DFT results

Compound	Symmetry	System	Functional	Remark	Equilibrium activation energy of diffusion by Pd vacancies, from its most stable site (Pd-rich) [eV]	Equilibrium activation energy of diffusion by Pd vacancies, from its most stable site (Si-rich) [eV]
Pd2Si	P-62m	dissolved Na, rich limits set by the pure elements or spontaneous vacancies, ignoring other compounds	RPBE on r2SCAN geometries	the same calculation in r2SCAN missed its lab check	3.64	1.42